With r²SCAN+rVV10 on rev-vdW-DF2 geometries, we obtain for an ordered monolayer of the amine C10H6F17N (R-NH2 → RNH2*, R = 1H,1H,2H,2H-perfluorodecyl) on bare tetragonal SrTiO3(001), TiO2-ended (remark: this kind of calculation missed its lab check) a packing density with the lowest energy per molecule among 1.65, 2.2 and 3.3 of 1.65 molecules/nm².

Calculations on an ordered monolayer of the carboxylic acid C7H5F9O2 (R-COOH → RCOO* + H*, R = 1H,1H,2H,2H-perfluorohexyl, H* on a surface anion) on clean (-111) surface of monoclinic ZrO2 with optB88-vdW on rev-vdW-DF2 geometries (remark: this kind of calculation missed its lab check) yield a packing density with the lower energy per molecule (2.25 vs. 3.38) of 2.25 molecules/nm².

With rev-vdW-DF2, we obtain for an ordered monolayer of the phosphonic acid C18H39O3P (R-PO(OH)2 → RPO3H* + ½ H2, R = octadecyl) on adsorbate-free NiAl(110) (remark: this kind of calculation missed its lab check) a packing density with the lower energy per molecule (3.46 vs. 4.33) of 4.33 molecules/nm².

Calculations on an ordered monolayer of the phosphonic acid C12H27O3P (R-PO(OH)2 → RPO3* + H2, R = dodecyl) on adsorbate-free Al(111) surface with r²SCAN+rVV10 on rev-vdW-DF2 geometries (remark: this kind of calculation missed its lab check; at one density or more, the molecules pull a cation off the surface, and may etch it) yield a packing density with the lowest energy per molecule among 3.63, 4.15 and 4.84 of 4.84 molecules/nm².

With optB88-vdW on rev-vdW-DF2 geometries, we obtain for an ordered monolayer of the carboxylic acid C7H5F9O2 (R-COOH → RCOO* + H*, R = 1H,1H,2H,2H-perfluorohexyl, H* on a surface anion) on clean alpha-Al2O3 (0001) (remark: this kind of calculation missed its lab check; at one density or more, includes a rearrangement of the surface; at one density or more, a surface atom has sunk, which raises the work function, and another form may be as low) a packing density with the lowest energy per molecule among 2.04, 2.56 and 3.41 of 2.04 molecules/nm².